DFT results

DFT (r2SCAN) run on ordered Hf0.625Ti0.375C (No. 8), N on the C site (NC) (site 4 of 8), 1 in 24 finished: N(E) within ~0.4 eV of EF = 0.131 states/eV per atom
r²SCAN+SOC run on ZrTi2MoN2 (No. 10) finished: N(E) within ~0.4 eV of EF = 0.466 states/eV per atom
DFT (PBEsol) run on Sc4BiSe3 (No. 47), neutral Se interstitial (Se_i), 32-atom cell finished: N(E) within ~0.4 eV of EF = 0.510 states/eV per atom
HSE12s run on ScPd2AgGa2 (No. 164), neutral Pd-site vacancy (VPd), 36-atom cell finished: N(E) within ~0.4 eV of EF = 0.362 states/eV per atom
DFT (PBEsol) run on LaNi3Zn2 (No. 63) finished: N(E) within ~0.4 eV of EF = 0.740 states/eV per atom, Voigt–Reuss–Hill shear modulus = 35.98 GPa, Hill Young's modulus EH = 95.48 GPa, Poisson's ratio (Hill) = 0.327, longitudinal wave speed cL in a polycrystal = 4.212 km s⁻¹, S-wave velocity of the polycrystalline material = 2.136 km s⁻¹
DFT (r2SCAN) run on CsCl-type RuSi (Pm-3m), Zn substituting for Ru, 1 in 16 finished: N(E) within ~0.4 eV of EF = 0.202 states/eV per atom
HSE06+D3(BJ) run on HfTiTe6 (P1) finished: N(E) within ~0.4 eV of EF = 0.262 states/eV per atom
r²SCAN+D3(BJ) run on LaAu4ZnAl2 (No. 166) finished: N(E) within ~0.4 eV of EF = 0.375 states/eV per atom
vdW-DF3-opt1 run on infinite-layer SrCuO2 (P4/mmm), Sn substituting for Cu, 1 in 8 finished: N(E) within ~0.4 eV of EF = 0.129 states/eV per atom
DFT (PBEsol) run on Ca3Pd4Bi2 (No. 12) finished: N(E) within ~0.4 eV of EF = 0.380 states/eV per atom
hybrid DFT (HSE06) run on InAlAs2 (Amm2) finished: N(E) within ~0.4 eV of EF = 0.289 states/eV per atom
SOGGA11 run on Mo3S3Br (R-3) finished: N(E) within ~0.4 eV of EF = 0.587 states/eV per atom
HSE06+D3(BJ) run on 1T-TiSe2 (P-3m1) (remark: doubtful: the average over energy may be far from the value at the Fermi level itself, and can even change the other way) finished: N(E) within ~0.4 eV of EF = 0.167 states/eV per atom
DFT (PBEsol) run on MgNi2AsO6 (No. 146) finished: N(E) within ~0.4 eV of EF = 0.281 states/eV per atom, spin polarization near the Fermi level = 59.81 %, maximum site-projected spin moment = 1.262 μB
optB88-vdW run on ScPd14Zn (No. 123), neutral Pd-site vacancy (VPd) (site 5 of 5), 32-atom cell finished: N(E) within ~0.4 eV of EF = 1.075 states/eV per atom
DFT (LDA) run on Ni5Al (Pmmn) finished: N(E) within ~0.4 eV of EF = 1.421 states/eV per atom, spin polarization near the Fermi level = -17.33 %, maximum site-projected spin moment = 0.194 μB
hybrid DFT (HSE06) run on TaNb3W3Mo (R3m), neutral Nb vacancy (next to 3 Mo, 6 Nb, 1 Ta and 4 W), 32-atom cell finished: N(E) within ~0.4 eV of EF = 0.633 states/eV per atom
r²SCAN+SOC run on Ti4GaC2As (No. 187), Ta on the Ti site (TaTi) (site 2 of 2), 1 in 16 finished: N(E) within ~0.4 eV of EF = 0.454 states/eV per atom
DFT (r2SCAN) run on La3Ga3Al8 (No. 71), Zn on the Ga site (ZnGa) (12-fold site), 1 in 9 finished: N(E) within ~0.4 eV of EF = 0.312 states/eV per atom
DFT (PBEsol) run on cubic rhenium(VI) oxide, P on the O site (PO), 1 in 24 finished: N(E) within ~0.4 eV of EF = 0.274 states/eV per atom
DFT (r2SCAN) run on V4Ru3Co (No. 123), Fe on the Ru site (Fe_Ru) (8-fold site), 1 in 12 finished: N(E) within ~0.4 eV of EF = 0.976 states/eV per atom, spin polarization near the Fermi level = 45.02 %, total spin magnetic moment of the cell = 16.75 μB, maximum site-projected spin moment = 2.213 μB
DFT (PBEsol) run on MgTa3Fe8 (No. 8), neutral interstitial O atom (O_i), 36-atom cell (remark: doubtful: the cell isn't fully relaxed) finished: N(E) within ~0.4 eV of EF = 1.013 states/eV per atom, spin polarization near the Fermi level = -10.30 %, total spin magnetic moment of the cell = 31.22 μB, maximum site-projected spin moment = 1.675 μB
DFT (r2SCAN) run on MgGa12 (No. 204), neutral Mg-on-Ga antisite defect (MgGa), 26-atom cell finished: N(E) within ~0.4 eV of EF = 0.326 states/eV per atom
DFT (r2SCAN) run on Ni8InSn2 (No. 71), neutral In-on-Sn antisite defect (InSn), 33-atom cell finished: N(E) within ~0.4 eV of EF = 0.912 states/eV per atom